DFT results

With LAK on r2SCAN geometries, we obtain for a Zn atom (bonded to 5 O; to 4 O without the defect; 3.52 Å from the defect) at an O vacancy (charge +2; the missing O was bonded to 1 Ga and 3 Zn; nearest metals Zn at 2.1 Å, Zn at 2.1 Å, Ga at 2.1 Å, Zn at 2.3 Å and Ga at 3.1 Å) in amorphous InGaZnO4 (remark: such values missed their lab check; a learned potential made the glass) a QCC C_Q for Zn-67 of 16.3 MHz.